Cs6K3AlSb4 in P63/mmc, (10-12) surface
functional: the study of adsorption in HSE06+D4 (starting from r²SCAN+rVV10's structures)
E_ads(C) from HSE06+D4: 4.76 eV

YPdCu(130) in Cmcm
functional: the study of adsorption in HSE06+D4 (starting from r²SCAN's structures)
E_ads(C) from HSE06+D4: 2.96 eV
CH3 adsorption energy (HSE06+D4): 0.38 eV
E_ads(C) − E_ads(CH3) (HSE06+D4): 2.58 eV